| crystal | theory | interfacial distance [angstrom] |
|---|---|---|
| Rh(001)/GeO2(100) (rutile type) | r2SCAN+rVV10 | 1.56 |
| Pt3Sn(111)/TiO2(001) (anatase type) | r2SCAN+rVV10 | 2.28 |
| Cu(111)/lithium niobate-type LiNbO3(11−20) | r2SCAN+rVV10 | 1.79 |
| Ir(001)/A-type sesquioxide-type La2O3(0001) | r2SCAN+rVV10 | 1.95 |
| Pt(111)/HfO2(210) (polar orthorhombic hafnia type) | r2SCAN+rVV10 | 2.00 |
| Cu(111) on KCl(110) (rock salt structure) | r2SCAN+rVV10 | 2.69 |
| Cd(0001) on YVO4(110) (zircon structure) | r2SCAN+rVV10 | 2.64 |
| Cr(110)/rock salt-type MgO(001) | r2SCAN+rVV10 | 2.47 |
| Au(111)/rock salt-type CaO(001) | r2SCAN+rVV10 | 2.79 |
| Pb(111)/fluorite-type PbF2(111) | r2SCAN+rVV10 | 2.82 |
| Cr(110)/ZrO2(−111) (baddeleyite type) | r2SCAN+rVV10 | 1.33 |
| Ni(111)/wolframite-type ZnWO4(010) | r2SCAN+rVV10 | 1.94 |